Calculated properties

(311)-oriented Ba$_{2}$FeO$_{6}$Sb surface [No. 225] by r²SCAN+U -> surface energy per unit area 1.20 J/m2
(011)-oriented AlGaO$_{3}$ surface [No. 33] by DFT (r2SCAN) (remark: may be polar) -> surface energy per unit area 1.46 J/m2
Cs4KBaNi6O12 [P-1] by r²SCAN+U -> bulk elastic modulus 55 GPa
2H-Te$_{2}$W [No. 194], temperature: 300 by derived from AMSET without the carriers' screening of phonons (r²SCAN's bands fitted to HSE06's, with spin-orbit coupling), and from the phonons' Boltzmann equation (r²SCAN+rVV10) -> maximum n-type thermoelectric figure of merit at 900 K (κ$_{L}$ scaled from 300 K) 1.43
MgGa2SiAs4 [I-42m] by AMSET without the carriers' screening of phonons (r²SCAN's bands fitted to HSE06's, with spin-orbit coupling) -> hole mobility at 600 K (AMSET) 67 cm²/Vs, AMSET power factor S²σ at optimal hole doping at 600 K 29.6 μW/(cm K²), AMSET thermopower at 600 K for 10¹⁹ cm⁻³ hole doping 382 μV K⁻¹, peak p-type ZT at 600 K with an assumed lattice thermal conductivity 0.87, AMSET hole mobility along the second-best axis at 600 K 63 cm²/Vs, polar optical phonon scattering rate of holes in the pure crystal at 600 K 43.9 per ps
SrTe$_{2}$Zr [No. 194] by r²SCAN+rVV10 -> bulk elastic modulus 61 GPa
S$_{3}$SbTl$_{3}$ [No. 160] by hybrid DFT (HSE06) -> calculated minimum direct band gap 1.93 eV
(221)-oriented TaTc$_{2}$V surface [No. 225] by DFT (r2SCAN) -> E$_{vac}$ − E$_{F}$ 4.17 eV
SSeTl$_{2}$ [No. 69] by r²SCAN+rVV10 -> bulk elastic modulus 32 GPa
MgCr2O(PO4)2 [Pnma] by r²SCAN+U -> ρ$_{calc}$ 3.60 g/cc, energy relative to the most stable decomposition products 40 meV/atom
GeS2 [P42/nmc] by DFT (r2SCAN) -> r2SCAN electronic dielectric constant 5.63
Cu$_{3}$S$_{3}$SeV [No. 31] by hybrid DFT (HSE06) -> calculated energy gap 0.95 eV
La$_{2}$Os$_{3}$Ru [No. 166], gap: HSE06, wavelength: 365, period: 100, width: 30, height: 150 by r²SCAN, with independent particles -> film refractive index at 365 nm 2.56, extinction coefficient k of the film at 365 nm 3.08
Hf5Mo9N5 [P4/mmm] by phonons alone in r²SCAN, at 300 K -> electron MFP at 300 K from r²SCAN 7.7 nm
HgMgS$_{4}$Zn$_{2}$ [No. 121] by DFT (r2SCAN) -> r2SCAN-BTE κ$_{l}$ ∥ a at 300 K 3.96 W m-1 K-1, κ$_{L}$ along b at 300 K (r2SCAN, phonon BTE) 3.96 W m-1 K-1, c-axis lattice thermal conductivity at 300 K from the Boltzmann transport equation with r2SCAN 2.69 W m-1 K-1, phonon mean free path at 50% cumulative lattice thermal conductivity at 300 K (BTE, r2SCAN) 65.3 nm, mean κ$_{lat}$ at 300 K with no phonon–isotope scattering (r2SCAN phonon BTE) 3.61 W m-1 K-1, 4ph scattering rate Γ$_{4ph}$ normalised by the total rate for heat-carrying modes at 300 K (BTE with r2SCAN force constants) 26.1 %
MgAl3GeN5 [P21] by DFT (r2SCAN) (remark: without LO-TO splitting) -> ω$_{max}$(Γ) 871 1/cm
(100)-oriented CdO$_{11}$V$_{4}$ surface [No. 12] by DFT (r2SCAN) -> surface energy per unit area 0.51 J/m2
BiLaO$_{4}$ [No. 15] by hybrid DFT (HSE06) -> calculated energy gap 2.45 eV
AgSbTe [No. 15] by r²SCAN+rVV10 -> calculated energy gap 0.28 eV
Li$_{3}$N$_{3}$Sr [No. 1] by DFT (r2SCAN) -> formation energy -0.45 eV per atom
Au3ScO6 [P-1] by DFT (r2SCAN) -> formation energy -1.09 eV per atom
H$_{4}$PtSr [No. 71] by r²SCAN+rVV10 -> formation energy -0.61 eV per atom
KMnTe$_{2}$ [No. 119] by DFT (r2SCAN) -> formation energy -0.74 eV per atom
O$_{4}$PRh [No. 74] by DFT (r2SCAN) -> shear modulus G 73 GPa, Young's modulus 183 GPa